Q: What does DD-PBE0 on HSE06 geometries give for a zinc substitutional on aluminum (Zn_Al) in wurtzite aluminum nitride (P63mc, no. 186) (charge 0, spin 1/2, about C3v symmetry, nucleus: N with 4 Al at 1.89 to 1.90 Å, 2.92 Å from the atom with the most spin, mean of 3 alike)?
A: The isotropic ¹⁴N hyperfine coupling a is 2.51 MHz, the axial ¹⁴N hyperfine coupling b (A∥ = a + 2b) is 2.45 MHz, the quadrupole coupling eQVzz/h of ¹⁴N is 0.27 MHz and the net spin on the atom (in its Voronoi cell) is 0.043 electrons.